DFT (PBE) gives cubic AgPb (110) (space group Pm-3m) (15.5 Å film) a work function φ of 3.97 eV.

DFT (LDA) gives the (100) surface of D022 TaAl3 (space group I4/mmm) (7.7 Å film) a work function φ of 4.56 eV. Measurements on TaAl3 (phase not stated) find a work function of 3 eV (1500 K, approximate).